Simulation summary

* trigonal Al₂YSi₂ (space group P3̄m1), r2SCAN lattice parameters and atomic positions: HSE06 + Boltzmann transport with a constant relaxation time (remark: the same calculation in r2SCAN missed its lab check on Hall coefficients for a constant mean free path; so anisotropic that a polycrystal's value can lie far from the mean) ordinary Hall coefficient R_0 at 295 K in a weak field parallel to a (negative for electron-like carriers) -2.20 ×10⁻¹⁰ m³/C, R_H (ordinary, B → 0, B ∥ c, T = 295 K, negative if electron-like) -2.24 ×10⁻¹⁰ m³/C, ordinary R_H at 295 K (low-field limit, directional average, negative if electron-like) -2.21 ×10⁻¹⁰ m³/C